Calculated properties

When the Zn-doped (10-11)[1-210] symmetric tilt GB in hcp Ru (one solute per 0.66 nm² of boundary area) is calculated with r²SCAN (remark: not checked against measurements), the free-surface segregation energy from a substitutional site in bulk Ru (negative if bound) (solute at its most stable site on either fracture surface) is -1.47 eV.